First-principles data

r2SCAN on r2SCAN+rVV10 geometries gives an N atom (in C6H19N3Si; bonded to 2 C and Si) of reacted SiH(NMe2)3 (rearranged) on Ir(111) surface with a 1/4 ML (2×2) oxygen overlayer in fcc hollow sites (at a coverage of 0.98/nm²) (remark: other products may be lower; the hole is probably overscreened in this small cell) a Bader charge on core-ionised N, counting the hole's positive charge of -1.33 e and a change in adsorbate Bader electron population from the ground state to the core-hole state (overestimates electron transfer) of 0.43.